{"compound": "LiAgZnF4", "space_group": "Imma", "method": "r²SCAN", "electron density-of-states effective mass [m₀]": 0.58, "CB effective density of states at 300 K [cm^-3]": 1.1e+19, "energy of the next conduction band above the lowest one [eV]": 4.44, "hole effective mass [m₀]": 12, "effective hole mass for density of states calculations [m₀]": 14, "valence band effective density of states N_v at 300 K [cm^-3]": 1.4e+21}
{"compound": "Sr(HF₂)F", "space_group": "P2₁/c", "method": "r²SCAN", "electron density-of-states effective mass [m₀]": 0.57, "CB effective density of states at 300 K [cm^-3]": 1.1e+19, "energy of the next conduction band above the lowest one [eV]": 1.76, "hole effective mass [m₀]": 20, "effective hole mass for density of states calculations [m₀]": 21, "valence band effective density of states N_v at 300 K [cm^-3]": 2.5e+21}
{"compound": "CmTaO₄", "space_group": "C2/c", "method": "r²SCAN", "electron density-of-states effective mass [m₀]": 3.6, "CB effective density of states at 300 K [cm^-3]": 1.7e+20, "gap to the next-higher conduction band in the same spin channel [eV]": 0.02, "hole effective mass [m₀]": 20, "effective hole mass for density of states calculations [m₀]": 16, "valence band effective density of states N_v at 300 K [cm^-3]": 1.6e+21}
{"compound": "Rb₂Li₂TiSe₄", "space_group": "P4₂/mcm", "method": "r2SCAN+rVV10", "electron density-of-states effective mass [m₀]": 2.9, "CB effective density of states at 300 K [cm^-3]": 1.2e+20, "energy of the next conduction band above the lowest one [eV]": 0.00, "hole effective mass [m₀]": 1.0, "effective hole mass for density of states calculations [m₀]": 1.7, "valence band effective density of states N_v at 300 K [cm^-3]": 5.6e+19}
{"compound": "CaTiGe₂O₇", "space_group": "C2", "method": "r²SCAN", "electron density-of-states effective mass [m₀]": 7.9, "CB effective density of states at 300 K [cm^-3]": 5.6e+20, "energy of the next conduction band above the lowest one [eV]": 0.14, "hole effective mass [m₀]": 3.2, "effective hole mass for density of states calculations [m₀]": 4.5, "valence band effective density of states N_v at 300 K [cm^-3]": 2.4e+20}
{"compound": "C₂₆H₂₂Br₂N₂O₄", "space_group": "P1̄", "method": "r2SCAN+rVV10", "electron density-of-states effective mass [m₀]": 6.1, "CB effective density of states at 300 K [cm^-3]": 3.8e+20, "energy of the next conduction band above the lowest one [eV]": 0.00, "hole effective mass [m₀]": 3.8, "effective hole mass for density of states calculations [m₀]": 6.3, "valence band effective density of states N_v at 300 K [cm^-3]": 3.9e+20}
{"compound": "K₂Be₃Mn₂F₁₂", "space_group": "P2₁3", "method": "r2SCAN+U", "electron density-of-states effective mass [m₀]": 0.46, "CB effective density of states at 300 K [cm^-3]": 7.8e+18, "gap to the next-higher conduction band in the same spin channel [eV]": 0.94, "energy distance to the bottom of the conduction band of opposite spin [eV]": 0.04, "hole effective mass [m₀]": 18, "effective hole mass for density of states calculations [m₀]": 13}
{"compound": "Ti3Ni4Bi4", "space_group": "I-42m", "method": "r²SCAN", "electron density-of-states effective mass [m₀]": 2.4, "CB effective density of states at 300 K [cm^-3]": 9.5e+19, "energy of the next conduction band above the lowest one [eV]": 0.00, "hole effective mass [m₀]": 0.94, "effective hole mass for density of states calculations [m₀]": 2.5, "valence band effective density of states N_v at 300 K [cm^-3]": 1e+20}
{"compound": "Fr₂TaOCl₅", "space_group": "I4mm", "method": "r2SCAN+rVV10", "electron density-of-states effective mass [m₀]": 2.5, "CB effective density of states at 300 K [cm^-3]": 9.7e+19, "energy of the next conduction band above the lowest one [eV]": 1.55, "hole effective mass [m₀]": 3.4, "effective hole mass for density of states calculations [m₀]": 6.5, "valence band effective density of states N_v at 300 K [cm^-3]": 4.2e+20}
{"compound": "La₄Ti₅Si₄O₂₂", "space_group": "C2/m", "method": "r2SCAN+U", "electron density-of-states effective mass [m₀]": 3.5, "CB effective density of states at 300 K [cm^-3]": 1.7e+20, "gap to the next-higher conduction band in the same spin channel [eV]": 0.34, "energy distance to the bottom of the conduction band of opposite spin [eV]": 0.03, "hole effective mass [m₀]": 1.2, "effective hole mass for density of states calculations [m₀]": 2.0}
{"compound": "Na3CeAc2S6", "space_group": "C2/m", "method": "r2SCAN+rVV10", "electron density-of-states effective mass [m₀]": 4.8, "CB effective density of states at 300 K [cm^-3]": 2.7e+20, "gap to the next-higher conduction band in the same spin channel [eV]": 0.00, "energy distance to the bottom of the conduction band of opposite spin [eV]": 0.07, "effective hole mass for density of states calculations [m₀]": 20, "valence band effective density of states N_v at 300 K [cm^-3]": 2.2e+21}
{"compound": "lithium tellurate (Li₂TeO₄)", "space_group": "P4₁22", "method": "r²SCAN", "electron density-of-states effective mass [m₀]": 0.63, "CB effective density of states at 300 K [cm^-3]": 1.3e+19, "energy of the next conduction band above the lowest one [eV]": 0.96, "hole effective mass [m₀]": 8.3, "effective hole mass for density of states calculations [m₀]": 10, "valence band effective density of states N_v at 300 K [cm^-3]": 8.4e+20}